formula & symmetry & system & method & remark & result \\
\hline
Bi₂Sn₂Se₅ & #164 & conduction-band electrons & HSE06 + spin-orbit coupling & - & thermopower S with 1e+18 carriers/cm³ at 600 K 95 uV/K; thermopower S with 1e+19 carriers/cm³ at 600 K -23 uV/K; thermopower S with 1e+20 carriers/cm³ at 600 K -114 uV/K \\
skutterudite iridium triphosphide & - & conduction-band electrons & r²SCAN + spin-orbit coupling & The undoped crystal's own electrons and holes change the coefficient by 10 μV/K or more up to 10¹⁹ per cm³ at 600 K and up to 10²⁰ at 900 K, and the second set's often at heavier doping and lower temperature too. Those values, of which some even have their sign reversed, hang on the gap, and on giving electrons and holes the same relaxation time. r2SCAN usually makes a gap too narrow. HSE06 gives these bands a gap of 0.78 eV & thermopower S with 1e+18 carriers/cm³ at 600 K 109 uV/K; thermopower S with 1e+19 carriers/cm³ at 600 K -404 uV/K; thermopower S with 1e+20 carriers/cm³ at 600 K -324 uV/K; thermopower S with 1e+21 carriers/cm³ at 600 K -136 uV/K \\
KAu(SO₄)₂ & #15 & p-type carriers & HSE06 + spin-orbit coupling & The holes are so heavy that they may hop rather than move in bands, which the calculation assumes & thermopower S with 1e+18 carriers/cm³ at 600 K 769 uV/K; thermopower S with 1e+19 carriers/cm³ at 600 K 571 uV/K; thermopower S with 1e+20 carriers/cm³ at 600 K 372 uV/K; thermopower S with 1e+21 carriers/cm³ at 600 K 168 uV/K \\
Li₂Nb₄O₁₁ & #12 & conduction-band electrons & r²SCAN + spin-orbit coupling & - & thermopower S with 1e+18 carriers/cm³ at 600 K -676 uV/K; thermopower S with 1e+19 carriers/cm³ at 600 K -478 uV/K; thermopower S with 1e+20 carriers/cm³ at 600 K -280 uV/K; thermopower S with 1e+21 carriers/cm³ at 600 K -85 uV/K \\
Ca3AsBr3 & Pm-3m & electrons & HSE06 + spin-orbit coupling & - & thermopower S with 1e+18 carriers/cm³ at 600 K -605 uV/K; thermopower S with 1e+19 carriers/cm³ at 600 K -407 uV/K; thermopower S with 1e+20 carriers/cm³ at 600 K -217 uV/K; thermopower S with 1e+21 carriers/cm³ at 600 K -75 uV/K \\
CsAs4F13 & I-4 & holes & HSE06 + spin-orbit coupling & The holes are so heavy that they may hop rather than move in bands, which the calculation assumes & thermopower S with 1e+18 carriers/cm³ at 600 K 764 uV/K; thermopower S with 1e+19 carriers/cm³ at 600 K 565 uV/K; thermopower S with 1e+20 carriers/cm³ at 600 K 367 uV/K; thermopower S with 1e+21 carriers/cm³ at 600 K 170 uV/K \\
ordered CuIn₀.₇₅Al₀.₂₅Se₂ & #1 & conduction-band electrons & r²SCAN + spin-orbit coupling & The undoped crystal's own electrons and holes change the coefficient by 10 μV/K or more up to 10¹⁸ per cm³ at 600 K and up to 10¹⁹ at 900 K, and the second set's often at heavier doping and lower temperature too. Those values hang on the gap, and on giving electrons and holes the same relaxation time. r2SCAN usually makes a gap too narrow. HSE06 gives these bands a gap of 1.01 eV & thermopower S with 1e+18 carriers/cm³ at 600 K -210 uV/K; thermopower S with 1e+19 carriers/cm³ at 600 K -108 uV/K \\
α-plumbous oxide & #129 & conduction-band electrons & HSE06 + spin-orbit coupling & - & thermopower S with 1e+18 carriers/cm³ at 600 K -508 uV/K; thermopower S with 1e+19 carriers/cm³ at 600 K -312 uV/K; thermopower S with 1e+20 carriers/cm³ at 600 K -134 uV/K \\